Calculated properties

When rhombohedral Fe$_{6}$CoAl (R$\bar{3}$m, no. 166) is calculated with r2SCAN with spin-orbit coupling in second variation, the r2SCAN orbital moment on the atom with the largest magnetic moment is 0.041 μB.
When tetragonal LiFe$_{4}$Ni$_{15}$ (P4/mmm, no. 123) is calculated with r2SCAN with spin-orbit coupling in second variation, the r2SCAN orbital moment on the atom with the largest magnetic moment is 0.044 μB.
When CsCl-type MnNi is calculated with r2SCAN with spin-orbit coupling in second variation, the r2SCAN orbital moment on the atom with the largest magnetic moment is 0.007 μB.
When Fe2ReAl (Fm-3m) is calculated with r2SCAN with spin-orbit coupling in second variation, the r2SCAN orbital moment on the atom with the largest magnetic moment is 0.096 μB.
We ran r2SCAN with spin-orbit coupling in second variation on tetragonal Fe$_{3}$Co$_{4}$ (I4/mmm, no. 139) and found that its r2SCAN orbital moment on the atom with the largest magnetic moment is 0.044 μB.
When tetragonal Mn$_{2}$Pd$_{3}$ (I4/mmm, no. 139) is calculated with r2SCAN with spin-orbit coupling in second variation, the r2SCAN orbital moment on the atom with the largest magnetic moment is 0.006 μB.